Computed values

NbW3CN3 [P-6m2]
functional: HSE06
calculated band gap: 0.00 eV

Ti4GaO2S [P-6m2]
functional: HSE06
calculated band gap: 0.00 eV